DFT results

- Sn<sub>3</sub>S<sub>4</sub>Se<sub>2</sub> (C2/m, no. 12), ultrathin sheet, 2 layers: DFT-LDA direction-averaged hole mass m<sub>h</sub> (harmonic mean) 0.337 m_0
- cesium rubidium palladium hydride CsRb<sub>3</sub>Pd<sub>2</sub>H<sub>4</sub> (Amm2, no. 38): DFT (PBEsol) direction-averaged hole mass m<sub>h</sub> (harmonic mean) 2.365 m_0, arithmetic mean of the Voigt and Reuss shear moduli 7.27 GPa, VRH Young's modulus 18.92 GPa, max. Γ phonon freq. (computed cell) 1710 1/cm, energy relative to the composition-weighted average of Cs<sub>2</sub>PdH<sub>2</sub> and Rb<sub>2</sub>PdH<sub>2</sub> in their I4/mmm forms 4.498 meV per atom, Poisson's ratio from the Hill-averaged bulk and shear moduli 0.300
- HfZrS2Se2 (Pm), sheet, 1 layer: r2SCAN+D3(BJ) direction-averaged hole mass m<sub>h</sub> (harmonic mean) 0.227 m_0
- HgZnMg<sub>3</sub>STe<sub>4</sub> (Cm, no. 8): hybrid DFT (HSE06) direction-averaged hole mass m<sub>h</sub> (harmonic mean) 0.333 m_0
- NaCN4H3O (Pmma), sheet, 1 layer: r2SCAN+D3(BJ) (remark: doubtful) direction-averaged hole mass m<sub>h</sub> (harmonic mean) 1.865 m_0
- BaHfP2O8 (C2/m): mBEEF (remark: doubtful) direction-averaged hole mass m<sub>h</sub> (harmonic mean) 4.510 m_0
- BiCuSeTe (R-3m, no. 166): r2SCAN+D3(BJ) direction-averaged hole mass m<sub>h</sub> (harmonic mean) 0.376 m_0
- cobalt iodide CoI<sub>3</sub> (R-3, no. 148), ultrathin sheet, 3 layers: rVV10 (remark: doubtful) direction-averaged hole mass m<sub>h</sub> (harmonic mean) 4.027 m_0
- Sn<sub>2</sub>HgCdNa<sub>4</sub>Se<sub>8</sub> (P-42m, no. 111): HLE17 direction-averaged hole mass m<sub>h</sub> (harmonic mean) 0.916 m_0
- cesium rubidium magnesium phosphide CsRb<sub>3</sub>Mg<sub>4</sub>P<sub>4</sub> (I4mm, no. 107): TASK (remark: doubtful) direction-averaged hole mass m<sub>h</sub> (harmonic mean) 0.883 m_0
- monoclinic GaTe (C2/m), sheet, 2 layers: r2SCAN+D3(BJ) direction-averaged hole mass m<sub>h</sub> (harmonic mean) 0.494 m_0
- SnLi<sub>2</sub>S<sub>2</sub>Se (Cmc2<sub>1</sub>, no. 36): LAK direction-averaged hole mass m<sub>h</sub> (harmonic mean) 0.827 m_0
- BaSrTi<sub>2</sub>O<sub>6</sub> (BST50) (R3m, no. 160): mBJ (remark: doubtful) direction-averaged hole mass m<sub>h</sub> (harmonic mean) 1.701 m_0
- Cs2TlAs (P21/m): SCAN (remark: doubtful: the gap is so narrow that the bands may be inverted) direction-averaged hole mass m<sub>h</sub> (harmonic mean) 0.637 m_0
- tin sulfide Sn<sub>5</sub>S<sub>6</sub> (C2/m, no. 12): DFT (r2SCAN) direction-averaged hole mass m<sub>h</sub> (harmonic mean) 0.417 m_0
- Sn5SiN8 (R-3m): GLLB-SC direction-averaged hole mass m<sub>h</sub> (harmonic mean) 0.921 m_0
- MoSSe (R3m, no. 160), ultrathin sheet, 2 layers: r2SCAN+D3(BJ)+SOC direction-averaged hole mass m<sub>h</sub> (harmonic mean) 0.835 m_0
- barium uranium manganese sulfide Ba<sub>2</sub>UMnS<sub>6</sub> (Fm-3m, no. 225): hybrid DFT (HSE06) direction-averaged hole mass m<sub>h</sub> (harmonic mean) 0.580 m_0, highest spin magnetic moment among all atomic sites 4.217 μ_B
- CdMgCa<sub>4</sub>P<sub>2</sub>As<sub>2</sub> (Cm, no. 8): TASK direction-averaged hole mass m<sub>h</sub> (harmonic mean) 0.738 m_0
- Ca<sub>3</sub>Sr<sub>3</sub>As<sub>4</sub>P<sub>2</sub> (P-62m, no. 189): BEEF-vdW (remark: doubtful: the gap is so narrow that the bands may be inverted) direction-averaged hole mass m<sub>h</sub> (harmonic mean) 0.543 m_0
- Mo<sub>2</sub>WSe<sub>3</sub>Te<sub>3</sub> (Cm, no. 8), ultrathin sheet, 1 layer: vdW-DF-cx direction-averaged hole mass m<sub>h</sub> (harmonic mean) 0.636 m_0
- Sn<sub>2</sub>RbKSO<sub>2</sub> (C2/m, no. 12): DFT-LDA direction-averaged hole mass m<sub>h</sub> (harmonic mean) 0.127 m_0
- B<sub>2</sub>CS (I-42d, no. 122): DFT-LDA direction-averaged hole mass m<sub>h</sub> (harmonic mean) 0.340 m_0
- SrCa2Te3 (Immm): DFT (r2SCAN) direction-averaged hole mass m<sub>h</sub> (harmonic mean) 0.362 m_0
- LiCN4H2O (P-1), sheet, 1 layer: PBEsol+D3 (remark: doubtful) direction-averaged hole mass m<sub>h</sub> (harmonic mean) 8.579 m_0
- Cd5ZnS2Se4 (P31m): r2SCAN-L direction-averaged hole mass m<sub>h</sub> (harmonic mean) 0.315 m_0
- potassium cadmium tin sulfide K<sub>2</sub>CdSnS<sub>4</sub> (C2, no. 5): DFT-LDA direction-averaged hole mass m<sub>h</sub> (harmonic mean) 0.868 m_0
- WIn<sub>3</sub>O<sub>3</sub>F<sub>3</sub> (R3, no. 146): rSCAN direction-averaged hole mass m<sub>h</sub> (harmonic mean) 1.163 m_0
- AgCrP<sub>2</sub>S<sub>6</sub> (silver chromium thiophosphate) (P2/c, no. 13), ultrathin sheet, 2 layers: HSE03 (remark: not the ground state; doubtful) direction-averaged hole mass m<sub>h</sub> (harmonic mean) 5.468 m_0
- Al<sub>2</sub>GaIn<sub>7</sub>P<sub>6</sub>As<sub>4</sub> (C2, no. 5): DFT (PBEsol) (remark: doubtful: it relaxed to a cell whose proportions differ from the given one's by over 8%) direction-averaged hole mass m<sub>h</sub> (harmonic mean) 0.127 m_0, energy relative to the composition-weighted average of In<sub>4</sub>AlP<sub>3</sub>As<sub>2</sub> and Ga<sub>4</sub>AlP<sub>3</sub>As<sub>2</sub> in their I-4m2 forms 4.684 meV per atom
- indium gallium fluoride InGaF<sub>6</sub> (R-3, no. 148): DFT (PBEsol) (remark: doubtful) direction-averaged hole mass m<sub>h</sub> (harmonic mean) 3.413 m_0
- TiMg<sub>2</sub>SiN<sub>4</sub> (Pmn2<sub>1</sub>, no. 31): AM05 direction-averaged hole mass m<sub>h</sub> (harmonic mean) 1.305 m_0